DFT (LDA) predicts that Fe2Co2N in No. 123 (ε_biax = -1.6% in the (001) plane) has a magnetic moment per atom of 1.4 μB/atom.